Calculated properties

When a Zn atom (bonded to 4 O; 3.98 Å from the defect) at an O vacancy holding one H (charge -1; as H on metal; the missing O was bonded to 2 Ga and 1 Zn; nearest metals Ga at 1.8 Å, Ga at 1.9 Å, Zn at 2.4 Å, Zn at 3.1 Å and Zn at 3.3 Å) in underdense amorphous InGaZnO4 of density 5.24 g/cm³ is calculated with HSE06 on r2SCAN geometries (remark: such values missed their lab check; a learned potential made the glass; metals trap two of the electrons, and in HSE06 such forms are almost never as stable as charge +1), the zinc-67 quadrupolar coupling C_Q is -16.3 MHz.
We ran r2SCAN ΔSCF on r2SCAN+rVV10 geometries on a surface Mo atom (bonded to O and 10 Mo, and to O of the adsorbate; 1.1 Å below the adsorbate-free surface's top heavy atom) beside intact adsorbed acetic acid on (110) surface of molybdenum with a 2×1 superstructure of oxygen in threefold hollows at half-monolayer coverage (surface concentration Γ = 0.89 nm⁻²) and found that its E_B(Mo 3d5/2) (E_F = 0, calibrated to one experimental line) is 228.19 eV, its ΔE_B(Mo 3d5/2) relative to the substrate line is 0.30 eV, its initial-state Mo 3d5/2 chemical shift referenced to the substrate signal is 0.44 eV and its Mo 3d5/2 XPS shift due to final-state effects, measured from the substrate's own peak is -0.14 eV.
When one Sb atom on free-standing monolayer 1H-MoSe2 with a vacancy of one Mo and three of its Se neighbours (cut from the upper face) is calculated with RPBE on r2SCAN+rVV10 geometries (remark: not checked against measurements; leaving the opening costs more), the E_a for penetration of the sheet from above, from the landing site is 0.81 eV and the penetration barrier from below, relative to the landing site is 0.68 eV.
We ran rev-vdW-DF2//r2SCAN+rVV10 on the reaction O-H* + Ru(acac)3 → O-Ru(acac)2* + Hacac (Ru(acac)3 = tris(acetylacetonato)ruthenium) at a full inhibitor layer of acetic acid (bound by AcOH + OH* → C2H3O2* + H2O; 0.7 per nm²) on methyl-terminated amorphous SiO2 with residual OH (2.8 Si-CH3 and 1.4 OH per nm²), a model of SiOCH (surface cell area 1.45 nm²) (remark: not checked against measurements; one patch of a glass that a learned potential made; the slab may have a lower form) and found that its ΔE‡ relative to the separated reactants is 1.39 eV, its reaction energy to the adsorbed products, relative to the separated reactants is 0.25 eV and its E(separated products) − E(separated reactants) is 1.51 eV.